First-principles data

| Compound | Space group | System | Theory | Result | lab value |
|---|---|---|---|---|---|
| rock-salt SnTe | - | +2% uniaxial strain along [110] | PBEsol | mass density 6.583 g/cm³; mean NN distance 3.135 Å; minimum first-shell coordination distance d_min of Sn 3.135 Å; distance from tin to the furthest atom in its first coordination sphere 3.149 Å; average strain perpendicular to the loading direction -0.601 % | unstrained SnTe (Fm-3m): density = 6.47 g/cm³ |
| Mg2Y3Hf | P4/mmm | - | r²SCAN | mass density 4.960 g/cm³; mean NN distance 3.333 Å; cell length a 3.457 Å; c 13.83 Å; ⟨dNN⟩ (Hf site, 12-fold coordination) 3.366 Å | - |
| WAl3 | P4/mmm | - | r²SCAN | mass density 7.080 g/cm³; mean NN distance 2.744 Å; cell length a 2.744 Å; c 8.251 Å; ⟨dNN⟩ (W site, 12-fold coordination) 2.787 Å | - |
| ordered YW0.5Mo0.5 | P4mm | - | r²SCAN | mass density 8.213 g/cm³; mean NN distance 2.877 Å; cell length a 3.296 Å; c 8.515 Å; ⟨dNN⟩ (Y site, 13-fold coordination) 3.430 Å | - |